Simulation summary

Calculations on orthorhombic Ga₂GeO₅ (101) (Pnnm) (terminated by O over O and GaGe, from the bulk band edges) with r²SCAN yield an ionisation energy of 8.08 eV. With r²SCAN with HSE06 band edges, we obtain for the point defect Hᵢ in roquesite (CuInS₂) (Δμ at the growth limit of lowest defect ΔHf) (remark: further charges may be stable) an E_form at the VBM (q = +1) of 0.84 eV and an E_form at the VBM (q = -1) of 3.10 eV.